Relaxed structures from a DFT study of a Si vacancy near the interface of nitrided SiO2 on Si0.75Ge0.25(110) strained to Si

They can include metastable forms and reference structures, such as a clean host or a free molecule. Learned potentials proposed many of the starting structures, and made any amorphous part.

A periodic cell (Ge48H8N16O136Si261, charge -2), relaxed in HSE06:
469
Lattice="10.8886 11.5491 0 -10.8886 11.5491 0 -0.7137 -0.4219 31.6983" pbc="T T T"
Si 1.349 7.78 0.539
Si 1.354 19.33 0.541
Si 2.522 5.648 0.698
Si 2.522 17.196 0.702
Si -2.924 5.512 0.944
Si -4.189 7.495 0.929
Si 6.701 7.492 0.929
Si -8.071 9.548 0.906
Si 2.818 9.544 0.907
Si -3.14 13.321 0.885
Si 7.75 13.317 0.888
Si -2.924 17.058 0.946
Si -4.345 11.336 0.951
Si 6.549 11.33 0.954
Si -9.639 11.357 1.024
Si 1.249 11.353 1.017
Si 1.067 3.863 1.121
Si -2.919 9.456 1.052
Si 7.972 9.451 1.058
Si -8.543 13.444 1.097
Si 2.35 13.439 1.092
Si 1.071 15.408 1.116
Si -4.382 15.249 1.17
Si 6.512 15.248 1.166
Ge -0.091 7.611 2.635
Ge -0.089 19.16 2.635
Si -1.579 1.783 2.738
Si -1.579 13.332 2.731
Si -1.569 5.696 2.845
Si 3.777 5.727 2.751
Si -1.567 17.246 2.844
Si 3.783 17.274 2.76
Ge -5.577 7.539 2.886
Ge 5.315 7.534 2.885
Si -6.927 9.503 2.916
Si -1.537 9.517 2.921
Si 3.966 9.499 2.917
Si -5.669 11.437 2.895
Si -0.17 11.425 2.906
Si 5.236 11.429 2.905
Si 10.72 11.426 2.916
Si 3.792 13.291 2.949
Si -1.532 21.068 2.928
Si -0.297 3.755 2.972
Si -7.116 13.294 2.964
Ge -5.795 15.295 3.028
Si -0.293 15.306 2.964
Ge 5.103 15.293 3.025
Si 2.499 5.671 4.728
Si 1.134 7.562 4.741
Si -2.942 13.367 4.694
Si 7.969 13.366 4.719
Si 2.498 17.226 4.737
Si 1.137 19.122 4.745
Si 1.141 3.763 4.823
Si -2.899 5.68 4.802
Ge -8.372 9.503 4.822
Ge 2.525 9.489 4.827
Si -4.305 11.47 4.804
Si 6.601 11.466 4.822
Si 1.149 15.305 4.815
Si -2.898 17.237 4.798
Si -4.277 7.555 4.876
Si 6.612 7.56 4.878
Ge -2.922 9.515 4.864
Ge 7.979 9.506 4.875
Si -9.819 11.401 4.898
Si 1.096 11.402 4.869
Ge -8.434 13.33 4.925
Ge 2.472 13.329 4.902
Si -4.266 15.31 4.861
Si 6.631 15.302 4.855
Ge -1.568 1.815 6.733
Si -1.558 5.692 6.727
Si 3.859 5.668 6.672
Si -0.212 7.598 6.703
Ge -1.604 13.335 6.697
Si 3.893 17.206 6.671
Si -1.557 17.252 6.725
Si -0.207 19.157 6.707
Ge -0.116 3.803 6.841
Si -5.653 7.585 6.772
Si 5.24 7.553 6.769
Si -6.982 9.518 6.78
Si -1.571 9.495 6.822
Si 3.905 9.485 6.794
Si -5.608 11.424 6.776
Si -0.228 11.395 6.779
Si 5.282 11.392 6.784
Si 10.632 11.376 6.824
Ge 3.919 13.353 6.85
Si -5.6 15.342 6.787
Ge -0.187 15.311 6.777
Si 5.288 15.309 6.775
Ge -6.968 13.386 6.86
Si -1.627 21.01 6.884
Si 1.158 7.59 8.625
Ge 2.522 17.226 8.646
Ge -2.927 5.662 8.687
Si -4.313 7.606 8.714
Si -8.343 9.516 8.701
Si -2.926 9.504 8.744
Si 2.524 9.477 8.707
Si -4.268 11.426 8.714
Ge 1.16 11.429 8.72
Si 6.607 11.371 8.733
Ge -9.719 11.474 8.742
Si 7.946 13.319 8.704
Si -2.948 13.353 8.684
Si 6.606 15.247 8.701
Si -4.292 15.263 8.727
Si 1.163 15.269 8.742
Ge -2.946 17.218 8.658
Si 1.146 19.18 8.653
Si 1.308 3.871 8.791
Ge 2.794 5.844 8.836
Si 6.361 7.447 8.844
Si 7.837 9.373 8.794
Si -8.341 13.445 8.812
Si 2.52 13.374 8.782
Si -1.543 1.822 10.61
Si -0.118 3.721 10.643
Si 4.683 6.831 10.628
Si -5.656 7.612 10.641
Si -0.138 7.643 10.616
Si 3.827 9.181 10.645
Si -7.024 9.525 10.646
Si -1.58 13.345 10.612
Si -0.196 15.245 10.647
Ge 5.219 15.238 10.641
Ge -5.673 15.662 10.647
Si 3.894 17.236 10.598
Si -0.182 19.183 10.615
Si -0.243 -0.13 10.673
Ge -1.491 5.676 10.656
Si -1.552 9.507 10.658
Ge 5.176 11.242 10.674
Si -0.221 11.435 10.672
Ge -5.671 11.522 10.674
Si 3.843 13.267 10.704
Si -6.976 13.561 10.709
Ge -1.543 17.219 10.659
Si -1.61 21.038 10.656
Ge 2.746 5.862 12.326
Si 6.34 7.439 12.448
Si 1.288 3.846 12.517
Si -9.703 11.468 12.549
Si -2.94 13.346 12.533
Si 7.945 13.318 12.504
Ge 2.485 17.238 12.52
Ge -2.944 5.654 12.621
Si -4.328 7.597 12.576
Si 1.134 7.623 12.603
Ge 7.84 9.381 12.58
Si -8.357 9.546 12.579
Ge -2.924 9.515 12.631
Si 2.513 9.509 12.572
Si 1.178 11.425 12.569
Si 6.578 11.408 12.626
Si -4.298 11.463 12.648
Si 2.523 13.334 12.646
Si -8.342 13.404 12.62
Si -4.287 15.233 12.551
Si 1.152 15.247 12.566
Si 6.603 15.223 12.576
Si 1.126 19.206 12.572
Ge -2.968 17.211 12.653
Ge -1.564 1.835 14.445
Si -0.165 3.791 14.391
Ge 3.909 5.668 14.476
Si -0.228 7.602 14.522
Si 5.272 7.624 14.522
Si -5.627 7.654 14.516
Si 3.905 9.537 14.492
Si -6.984 9.571 14.504
Ge -11.088 11.384 14.494
Ge -0.168 11.398 14.539
Ge -1.595 13.351 14.493
Si -5.649 15.24 14.456
Si 5.235 15.213 14.469
Si -0.231 15.3 14.455
Ge 3.937 17.208 14.477
Si -0.219 19.155 14.518
Si -1.541 5.669 14.556
Si -1.577 9.497 14.619
Si 5.292 11.417 14.618
Si -5.6 11.45 14.628
Si -7.019 13.337 14.594
Si 3.874 13.305 14.6
Si -1.539 17.227 14.559
Si -1.628 21.014 14.559
Si 1.104 3.729 16.329
Si 1.119 15.274 16.335
Si 2.493 5.594 16.358
Ge 1.275 7.621 16.387
Si -4.219 7.672 16.403
Si 6.673 7.677 16.403
Si -8.306 9.608 16.435
Si 2.595 9.595 16.433
Si -4.359 15.25 16.379
Si 6.54 15.243 16.383
Si 2.5 17.151 16.355
Ge 1.278 19.178 16.386
Ge -2.977 5.647 16.485
Si -9.801 11.415 16.519
Si 1.12 11.414 16.546
Ge -2.96 13.348 16.514
Ge 7.953 13.35 16.477
Si -8.473 13.363 16.478
Si 2.433 13.363 16.491
Ge -2.977 17.201 16.489
Si -2.821 9.532 16.622
Si 8.083 9.525 16.607
Si 6.598 11.361 16.638
Si -4.31 11.363 16.657
Si 3.914 5.651 18.162
Si -5.674 7.575 18.188
Si 5.221 7.569 18.188
Si 3.924 17.196 18.161
Si -0.164 3.782 18.27
Si -1.447 5.714 18.297
Si -5.687 15.273 18.278
Si -0.152 15.333 18.275
Si 5.212 15.267 18.282
Si -1.444 17.26 18.295
Si -1.546 1.878 18.407
Si -0.008 7.522 18.355
Si -7.092 9.396 18.434
Si 3.806 9.388 18.433
Si -7.155 13.338 18.421
Si 3.75 13.333 18.426
Si -1.536 13.428 18.418
Si -0.007 19.069 18.355
Si -0.246 -0.06 18.504
Si -5.821 11.456 18.536
Si -0.238 11.49 18.513
Si 5.086 11.451 18.53
Si -1.409 9.4 18.58
Si -1.404 20.947 18.573
O 0.939 3.987 19.5
O 0.946 15.537 19.508
O -4.574 15.552 19.501
O 6.325 15.557 19.502
H -2.41 1.928 19.618
O 3.201 5.864 19.636
O -8.143 8.919 19.633
O 2.754 8.92 19.637
H -2.375 13.487 19.647
O 3.202 17.402 19.63
O -4.946 7.472 19.66
O 5.947 7.462 19.663
O -10.172 11.795 19.806
O 0.717 11.793 19.822
O -1.817 5.939 19.916
O -1.813 17.481 19.915
N 0.654 7.113 19.968
O -2.26 9.066 19.961
N 0.655 18.658 19.968
O -2.262 20.605 19.951
O -5.272 11.963 20.064
O 5.63 11.961 20.062
N -7.735 12.976 20.091
N 3.163 12.968 20.091
Si 1.864 8.085 20.726
Si 1.861 19.634 20.726
Si -9.231 12.61 20.824
Si 1.667 12.608 20.831
Si -0.599 6.358 20.938
Si -0.598 17.903 20.937
Si -6.28 12.848 21.026
Si 4.62 12.844 21.024
Si 1.049 3.929 21.119
Si 1.055 15.478 21.126
Si -4.899 15.593 21.092
Si 5.995 15.594 21.092
Si 3.447 5.698 21.224
Si -4.969 7.146 21.233
Si 5.917 7.144 21.235
Si 3.45 17.248 21.22
O -5.942 14.401 21.323
O 4.954 14.399 21.317
O 0.9 2.357 21.474
N -5.695 5.558 21.512
Si -2.344 8.479 21.473
O 0.913 13.905 21.481
N -5.698 17.106 21.517
Si -2.345 20.026 21.465
O 2.509 4.442 21.642
O 1.124 9.25 21.59
O 2.515 15.994 21.647
O 1.12 20.796 21.593
O -3.463 7.339 21.708
O -3.466 18.89 21.712
N -0.215 4.903 21.805
N -0.211 16.45 21.809
O -3.561 3.573 21.902
N 2.831 7.178 21.892
O -1.055 7.589 21.902
O -3.564 15.122 21.899
N 2.836 18.729 21.886
O -1.056 19.136 21.897
O -5.735 8.305 22.076
O 5.148 8.304 22.075
O -8.888 11.677 22.088
O 2.013 11.677 22.094
O -2.592 9.776 22.383
O 8.301 9.78 22.369
O -6.213 12.217 22.51
O 4.686 12.214 22.507
O -2.644 12.474 22.526
O 8.249 12.474 22.525
Si -9.164 10.234 22.71
Si 1.725 10.234 22.711
Si -3.081 2.442 22.983
Si -7.071 8.141 22.968
Si 3.816 8.139 22.972
Si -3.085 13.992 22.981
O -7.791 9.559 23.237
O 3.094 9.556 23.247
Si -2.836 11.045 23.324
Si 8.057 11.042 23.319
Si -0.876 4.522 23.362
Si -0.876 16.069 23.364
O -1.712 3.12 23.552
O -1.716 14.67 23.551
O -1.903 5.669 23.857
O -10.192 10.428 23.907
O 0.687 10.431 23.9
O -4.341 11.065 23.933
O 6.554 11.061 23.931
Si -5.37 12.321 23.886
Si 5.525 12.316 23.886
O -4.404 13.668 23.93
O 6.489 13.665 23.932
O -1.898 17.22 23.86
O 0.468 4.481 24.278
O 0.47 16.025 24.279
O -6.646 7.593 24.438
O 4.247 7.593 24.441
O -1.815 10.882 24.557
O 9.078 10.874 24.55
O -4.14 6.844 24.739
O -4.137 18.39 24.744
Si -0.327 10.623 25.108
O -6.456 12.229 25.095
O 4.437 12.222 25.093
Si -0.325 22.167 25.109
Si -2.728 6.159 25.163
Si -2.727 17.704 25.167
Si -5.562 7.004 25.491
Si 5.329 7.001 25.494
O 0.786 6.811 25.631
O 0.787 18.356 25.632
Si 0.917 5.177 25.655
Si 0.918 16.723 25.657
O -6.1 5.56 25.917
O 4.789 5.557 25.916
O -1.843 7.292 25.894
O -1.843 18.835 25.904
O 0.058 0.389 25.967
O -0.21 9.297 26.035
O 0.061 11.942 25.965
O -0.21 20.841 26.037
O 2.384 4.629 26.065
H -3.007 5.026 26.054
O 2.386 16.177 26.068
H -3.005 16.568 26.054
Si -0.371 7.722 26.366
Si -0.369 19.267 26.37
O -5.881 10.152 26.538
O 5.019 10.153 26.544
Si -6.733 11.499 26.515
Si 4.159 11.495 26.515
O -0.24 4.738 26.701
O -0.239 16.283 26.701
Si 3.818 4.708 26.85
O -5.341 7.765 26.916
O 5.547 7.761 26.919
O 2.641 11.048 26.922
O -8.252 11.06 26.925
Si 3.82 16.259 26.852
O -6.229 14.887 27.075
O 4.665 14.89 27.075
Si -0.421 0.785 27.458
Si -0.415 12.333 27.459
O -1.899 11.69 27.61
O 8.987 11.685 27.611
O -0.443 2.365 27.711
Si -5.253 9.192 27.661
Si 5.639 9.188 27.666
O -6.17 12.411 27.709
O 4.711 12.413 27.708
O -0.428 13.912 27.719
O -3.727 9.67 27.891
O 7.166 9.66 27.9
O -0.277 7.481 27.962
O -0.27 19.027 27.966
Si -0.184 3.912 28.071
Si -0.181 15.462 28.074
O 3.554 5.346 28.317
Si -6.039 13.878 28.33
Si 4.848 13.879 28.33
O 3.558 16.898 28.319
Si -8.966 10.732 28.36
Si 1.927 10.723 28.357
O -10.249 11.691 28.505
O 0.644 11.682 28.502
O -9.382 9.192 28.616
O 1.511 9.183 28.614
Si -2.671 10.664 28.59
Si 8.219 10.66 28.596
O 1.27 4.147 28.707
O 1.269 15.71 28.714
O -1.272 4.524 29.094
O -6.072 9.221 29.086
O 4.819 9.216 29.09
O -1.277 16.07 29.092
Si 0.694 7.889 29.184
O -4.685 13.845 29.21
O 6.199 13.839 29.213
Si 0.698 19.442 29.188
O -1.534 9.743 29.263
O -7.247 14.273 29.307
O 3.64 14.28 29.304
O -1.529 21.293 29.27
Si 2.307 5.212 29.353
Si 2.312 16.77 29.358
O 1.734 6.702 29.468
O 1.748 18.264 29.473
O 2.987 11.046 29.551
O -7.904 11.052 29.553
O -3.444 11.557 29.687
O 7.447 11.555 29.691
O -2.293 2.397 30.016
O -2.287 13.939 30.018
Si -3.632 13.081 30.21
Si 7.257 13.08 30.212
Si -6.877 10.008 30.276
Si 4.012 10.002 30.279
Si -1.752 3.841 30.478
Si -1.751 15.386 30.477
N -0.093 8.042 30.721
H -8.186 12.537 30.748
H 2.697 12.538 30.735
N -0.089 19.59 30.724
Si -1.202 9.355 30.792
Si -1.199 20.903 30.798
N 2.64 4.653 30.936
Si -7.46 14.66 30.863
Si 3.427 14.661 30.861
N 2.645 16.207 30.941
O -2.801 4.811 31.229
O -5.894 10.874 31.211
O 4.992 10.868 31.218
O -2.801 16.35 31.231
O -7.765 9.078 31.269
O 3.122 9.073 31.268
O -0.507 3.511 31.422
H -5.791 7.12 31.432
H 5.107 7.118 31.426
N -8.271 13.291 31.419
N 2.61 13.292 31.408
O -0.497 15.063 31.414
O -2.592 8.951 31.478
O -0.551 10.67 31.485
O -6.015 14.903 31.517
O 4.871 14.897 31.519
O -2.587 20.494 31.485
O -0.552 22.218 31.496

A periodic cell (Ge48H8N16O136Si261, charge -3, net moment 1 μB), relaxed in HSE06:
469
Lattice="10.8886 11.5491 0 -10.8886 11.5491 0 -0.7137 -0.4219 31.6983" pbc="T T T"
Si 1.346 7.777 0.545
Si 1.353 19.332 0.548
Si 2.523 5.648 0.701
Si 2.519 17.197 0.706
Si -2.92 5.512 0.948
Si -4.185 7.495 0.931
Si 6.704 7.492 0.934
Si -8.071 9.549 0.908
Si 2.816 9.539 0.909
Si -3.14 13.322 0.886
Si 7.749 13.316 0.886
Si -2.919 17.06 0.949
Si -4.344 11.336 0.955
Si 6.546 11.329 0.955
Si -9.636 11.36 1.026
Si 1.252 11.352 1.022
Si 1.069 3.861 1.122
Si -2.917 9.458 1.056
Si 7.974 9.453 1.058
Si -8.536 13.447 1.102
Si 2.352 13.438 1.095
Si 1.071 15.405 1.118
Si 6.514 15.249 1.166
Si -4.379 15.252 1.171
Ge -0.088 7.61 2.645
Ge -0.09 19.159 2.64
Si -1.577 1.784 2.736
Si -1.579 13.33 2.736
Si -1.568 5.695 2.849
Si 3.771 5.727 2.757
Si -1.568 17.245 2.849
Si 3.785 17.274 2.759
Ge -5.575 7.54 2.885
Ge 5.314 7.53 2.888
Si -6.924 9.505 2.916
Si -1.535 9.516 2.925
Si 3.961 9.492 2.919
Si -5.666 11.44 2.898
Si -0.168 11.424 2.911
Si 5.227 11.422 2.9
Si 10.721 11.427 2.916
Si -1.533 21.068 2.929
Si -0.291 3.756 2.975
Si -7.106 13.303 2.964
Si 3.792 13.29 2.951
Ge -5.787 15.303 3.031
Si -0.294 15.304 2.966
Ge 5.103 15.292 3.023
Si -2.941 13.368 4.701
Si 7.955 13.356 4.707
Si 2.501 17.225 4.737
Si 1.143 19.123 4.745
Si 1.143 3.771 4.83
Si -2.9 5.683 4.804
Si 2.516 5.673 4.75
Si 1.137 7.555 4.754
Ge -8.368 9.507 4.823
Ge 2.523 9.485 4.832
Si -4.304 11.472 4.81
Si 6.592 11.458 4.813
Si 1.151 15.303 4.815
Si -2.899 17.234 4.803
Si -4.277 7.557 4.875
Si 6.601 7.551 4.889
Ge -2.92 9.517 4.87
Ge 7.974 9.5 4.874
Si -9.798 11.419 4.885
Si 1.096 11.4 4.876
Ge -8.419 13.346 4.925
Ge 2.472 13.327 4.904
Si -4.268 15.31 4.873
Si 6.631 15.302 4.854
Ge -1.587 1.806 6.713
Si -1.557 5.695 6.727
Si 3.821 5.657 6.736
Si -0.2 7.597 6.724
Ge -1.607 13.333 6.71
Si -1.552 17.249 6.727
Si 3.895 17.208 6.671
Si -0.201 19.154 6.706
Ge -0.149 3.781 6.827
Si 5.226 7.541 6.784
Si -5.653 7.59 6.773
Si -6.979 9.524 6.782
Si -1.568 9.491 6.828
Si 3.907 9.481 6.798
Si -5.61 11.434 6.782
Si -0.225 11.391 6.79
Si 5.28 11.389 6.781
Si 10.658 11.398 6.804
Ge -0.185 15.306 6.777
Si 5.288 15.309 6.774
Si -5.602 15.358 6.8
Si -1.58 21.04 6.85
Ge -6.968 13.398 6.872
Ge 3.921 13.352 6.851
Si 1.181 7.524 8.641
Ge 2.524 17.219 8.647
Ge -2.926 5.674 8.687
Si -4.314 7.616 8.714
Si 2.531 9.434 8.712
Si -8.344 9.514 8.7
Si -2.929 9.517 8.746
Si -4.274 11.441 8.722
Ge 1.173 11.402 8.729
Si 6.613 11.395 8.724
Ge -9.709 11.478 8.737
Si 7.943 13.332 8.697
Si -2.965 13.381 8.693
Si 1.167 15.259 8.74
Si 6.607 15.261 8.698
Ge -2.937 17.212 8.663
Si 1.152 19.177 8.651
Si 1.25 3.849 8.764
Si 6.5 7.549 8.775
Si 7.921 9.449 8.758
Si 2.522 13.362 8.784
Si -8.354 13.451 8.818
Si -4.33 15.286 8.764
Ge 2.786 5.737 8.952
Si -1.559 1.818 10.611
Si -0.139 3.7 10.649
Si 5.052 7.175 10.63
Si -5.657 7.619 10.641
Si -0.134 7.637 10.618
Si 3.869 9.264 10.647
Si -7.025 9.525 10.647
Si -1.583 13.344 10.612
Si -0.191 15.239 10.646
Ge 5.223 15.26 10.642
Si 3.896 17.246 10.599
Si -0.172 19.184 10.616
Si -0.224 -0.114 10.674
Ge -1.49 5.672 10.656
Si -1.552 9.499 10.657
Ge 5.191 11.3 10.674
Si -0.223 11.429 10.672
Ge -5.692 11.529 10.676
Si 3.849 13.3 10.705
Si -6.983 13.572 10.715
Ge -5.781 15.742 10.653
Ge -1.53 17.219 10.659
Si -1.573 21.06 10.657
Ge 2.71 5.726 12.173
Si 6.481 7.54 12.507
Si 7.943 13.329 12.515
Si -2.955 13.371 12.526
Si -4.323 15.249 12.518
Ge 2.485 17.229 12.52
Si 1.214 3.813 12.564
Ge -2.943 5.665 12.622
Si 1.153 7.544 12.593
Si -4.328 7.605 12.575
Si -8.359 9.541 12.581
Ge -2.927 9.527 12.629
Si 2.514 9.458 12.568
Ge 7.924 9.456 12.616
Si 1.189 11.393 12.561
Si 6.584 11.43 12.635
Si -9.695 11.468 12.558
Si -4.303 11.475 12.642
Si 2.523 13.318 12.645
Si -8.36 13.406 12.624
Si 1.155 15.234 12.566
Si 6.605 15.236 12.579
Ge -2.958 17.201 12.648
Si 1.13 19.2 12.577
Si -0.211 3.76 14.42
Ge 3.863 5.655 14.383
Si -5.655 15.253 14.445
Ge -1.592 1.818 14.476
Si -0.224 7.6 14.505
Si 5.252 7.605 14.498
Si -5.628 7.656 14.514
Si 3.903 9.529 14.486
Si -6.982 9.574 14.504
Ge -11.065 11.402 14.516
Ge -0.167 11.391 14.529
Ge -1.597 13.346 14.479
Si 5.234 15.211 14.469
Si -0.229 15.293 14.454
Ge 3.938 17.207 14.477
Si -0.216 19.151 14.522
Si -1.544 5.669 14.561
Si -1.577 9.49 14.616
Si 5.286 11.41 14.62
Si -5.603 11.457 14.625
Si -7.019 13.345 14.588
Si 3.873 13.301 14.599
Si -1.537 17.221 14.558
Si -1.585 21.038 14.592
Si 1.106 3.736 16.327
Si 2.511 5.595 16.325
Si 1.12 15.271 16.334
Ge 1.272 7.611 16.378
Si -4.222 7.672 16.401
Si 6.659 7.666 16.385
Si -8.302 9.609 16.437
Si 2.59 9.586 16.426
Si -4.365 15.247 16.369
Si 6.535 15.24 16.386
Si 2.5 17.148 16.354
Ge 1.282 19.177 16.387
Ge -2.982 5.647 16.485
Si -9.781 11.428 16.533
Si 1.118 11.409 16.54
Ge -2.961 13.348 16.505
Ge 7.929 13.332 16.499
Si -8.463 13.376 16.481
Si 2.431 13.358 16.49
Ge -2.982 17.196 16.485
Si -2.823 9.534 16.618
Si 8.073 9.516 16.609
Si 6.581 11.347 16.648
Si -4.312 11.364 16.654
Si 3.908 5.647 18.148
Si -5.675 7.574 18.186
Si 5.217 7.563 18.178
Si 3.921 17.195 18.161
Si -0.161 3.784 18.266
Si -1.452 5.711 18.296
Si -0.01 7.517 18.347
Si -5.685 15.274 18.274
Si -0.155 15.332 18.27
Si 5.204 15.264 18.282
Si -1.448 17.259 18.29
Si -1.545 1.878 18.41
Si -7.089 9.396 18.436
Si 3.799 9.381 18.428
Si -7.153 13.341 18.424
Si 3.746 13.328 18.426
Si -1.538 13.425 18.409
Si -0.009 19.068 18.351
Si -0.243 -0.059 18.505
Si 5.075 11.439 18.535
Si -5.82 11.458 18.537
Si -0.239 11.486 18.506
Si -1.41 9.396 18.573
Si -1.409 20.947 18.569
O 0.934 3.987 19.504
O 0.942 15.537 19.506
O -4.572 15.553 19.501
O 6.319 15.55 19.503
H -2.389 1.929 19.637
O 3.198 5.86 19.628
O -8.141 8.92 19.637
O 2.748 8.916 19.635
H -2.374 13.484 19.64
O 3.198 17.407 19.63
O -4.941 7.463 19.657
O 5.95 7.458 19.652
O -10.179 11.793 19.819
O 0.712 11.79 19.821
O -1.821 5.935 19.918
O -1.814 17.48 19.913
N 0.648 7.109 19.967
O -2.261 9.064 19.96
N 0.653 18.659 19.967
O -2.26 20.608 19.953
O -5.272 11.961 20.07
O 5.621 11.952 20.067
N -7.738 12.974 20.097
N 3.156 12.967 20.095
Si 1.858 8.082 20.721
Si 1.859 19.634 20.724
Si -9.235 12.611 20.829
Si 1.659 12.607 20.829
Si -0.603 6.356 20.935
Si -0.6 17.903 20.934
Si -6.281 12.848 21.026
Si 4.613 12.84 21.024
Si 1.047 3.93 21.12
Si 1.051 15.477 21.122
Si -4.901 15.594 21.088
Si 5.989 15.59 21.091
Si 3.444 5.697 21.215
Si -4.97 7.142 21.229
Si 5.916 7.142 21.224
Si 3.446 17.247 21.219
O -5.94 14.4 21.326
O 4.951 14.393 21.323
O 0.898 2.358 21.481
N -5.699 5.555 21.512
Si -2.346 8.476 21.469
O 0.906 13.906 21.48
N -5.701 17.106 21.512
Si -2.348 20.023 21.463
O 2.507 4.443 21.642
O 1.119 9.247 21.589
O 2.511 15.993 21.645
O 1.118 20.796 21.592
O -3.466 7.338 21.711
O -3.469 18.887 21.709
N -0.217 4.903 21.808
N -0.213 16.451 21.808
O -3.566 3.574 21.904
N 2.828 7.176 21.887
O -1.059 7.587 21.903
O -3.566 15.125 21.9
N 2.831 18.728 21.888
O -1.059 19.134 21.898
O -5.738 8.303 22.068
O 5.147 8.304 22.062
O -8.9 11.681 22.099
O 1.997 11.679 22.099
O -2.596 9.774 22.38
O 8.294 9.774 22.372
O -6.217 12.218 22.511
O 4.676 12.211 22.51
O -2.646 12.475 22.523
O 8.244 12.473 22.523
Si -9.166 10.232 22.709
Si 1.722 10.23 22.708
Si -3.085 2.441 22.982
Si -7.072 8.142 22.962
Si 3.815 8.138 22.96
Si -3.086 13.993 22.979
O -7.787 9.562 23.23
O 3.097 9.557 23.235
Si -2.837 11.044 23.319
Si 8.053 11.04 23.316
Si -0.881 4.52 23.361
Si -0.877 16.069 23.361
O -1.717 14.669 23.55
O -1.717 3.118 23.552
O -1.908 5.666 23.857
O -10.189 10.406 23.915
O 0.692 10.412 23.907
O -4.341 11.065 23.932
O 6.551 11.059 23.932
Si -5.371 12.32 23.884
Si 5.52 12.314 23.885
O -4.405 13.667 23.93
O 6.485 13.662 23.932
O -1.9 17.219 23.86
O 0.462 4.48 24.281
O 0.466 16.025 24.28
O -6.646 7.601 24.436
O 4.247 7.596 24.431
O -1.813 10.883 24.549
O 9.079 10.875 24.544
O -4.144 6.842 24.74
O -4.139 18.39 24.743
Si -0.329 10.619 25.106
O -6.456 12.228 25.095
O 4.432 12.22 25.093
Si -0.328 22.161 25.108
Si -2.734 6.156 25.163
Si -2.731 17.699 25.166
Si -5.566 7.007 25.489
Si 5.325 7.004 25.487
O 0.78 6.811 25.634
O 0.781 18.355 25.636
Si 0.912 5.178 25.657
Si 0.914 16.722 25.657
O -6.109 5.566 25.913
O 4.783 5.561 25.912
O -1.85 7.288 25.896
O -1.849 18.826 25.911
O 0.059 0.386 25.962
O -0.223 9.297 26.041
O 0.062 11.94 25.961
H -3.014 16.56 26.047
O -0.226 20.839 26.043
O 2.381 4.631 26.063
H -3.013 5.023 26.053
O 2.382 16.176 26.069
Si -0.38 7.721 26.37
Si -0.377 19.264 26.376
O -5.864 10.161 26.541
O 5.039 10.166 26.549
Si -6.731 11.498 26.515
Si 4.156 11.492 26.515
O -0.242 4.737 26.704
O -0.242 16.279 26.702
Si 3.814 4.712 26.848
O -5.345 7.768 26.914
O 5.541 7.766 26.912
O -8.248 11.045 26.922
O 2.643 11.025 26.917
Si 3.815 16.263 26.852
O -6.229 14.892 27.073
O 4.666 14.897 27.076
Si -0.42 0.781 27.454
Si -0.413 12.33 27.456
O -1.897 11.686 27.607
O 8.989 11.679 27.606
O -0.445 2.36 27.706
Si -5.249 9.192 27.663
Si 5.643 9.187 27.667
O -6.183 12.417 27.709
O 4.684 12.422 27.708
O -0.427 13.908 27.718
O 7.174 9.645 27.907
O -3.72 9.659 27.897
O -0.289 7.48 27.965
O -0.276 19.024 27.971
Si -0.183 3.907 28.072
Si -0.181 15.458 28.075
O 3.551 5.35 28.314
Si -6.041 13.883 28.33
Si 4.841 13.885 28.33
O 3.554 16.904 28.318
Si -8.964 10.726 28.358
Si 1.927 10.712 28.355
O -10.245 11.689 28.498
O 0.648 11.678 28.495
O -9.384 9.187 28.614
O 1.506 9.175 28.613
Si -2.668 10.662 28.592
Si 8.222 10.656 28.595
O 1.274 4.137 28.703
O 1.271 15.707 28.712
O -1.268 4.519 29.097
O -6.071 9.221 29.085
O 4.819 9.213 29.087
O -1.275 16.067 29.092
Si 0.685 7.884 29.188
O -4.685 13.845 29.204
O 6.195 13.834 29.207
Si 0.694 19.441 29.192
O -1.527 9.749 29.266
O -7.246 14.28 29.307
O 3.637 14.291 29.305
O -1.521 21.297 29.27
Si 2.305 5.207 29.353
Si 2.31 16.768 29.36
O 1.722 6.694 29.463
O 2.985 11.039 29.548
O 1.741 18.26 29.474
O -7.904 11.048 29.551
O -3.447 11.559 29.68
O 7.445 11.555 29.682
O -2.299 2.397 30.009
O -2.29 13.94 30.016
Si -3.634 13.081 30.211
Si 7.253 13.078 30.21
Si -6.877 10.006 30.279
Si 4.011 9.998 30.28
Si -1.75 3.835 30.48
Si -1.748 15.384 30.479
N -0.097 8.04 30.724
H -8.186 12.539 30.746
H 2.7 12.54 30.736
N -0.09 19.592 30.728
Si -1.201 9.357 30.796
Si -1.197 20.907 30.801
N 2.64 4.654 30.935
Si -7.458 14.663 30.865
Si 3.427 14.664 30.865
N 2.642 16.208 30.943
O -2.795 4.808 31.231
O -5.893 10.873 31.212
O 4.993 10.865 31.213
O -2.793 16.353 31.232
O -7.766 9.076 31.268
O 3.121 9.068 31.268
O -0.505 3.495 31.419
H -5.783 7.119 31.43
H 5.113 7.12 31.428
N -8.269 13.293 31.418
N 2.613 13.293 31.409
O -0.494 15.054 31.411
O -2.595 8.958 31.476
O -0.548 10.671 31.488
O -6.011 14.905 31.515
O 4.874 14.901 31.516
O -2.589 20.504 31.48
O -0.547 22.223 31.493
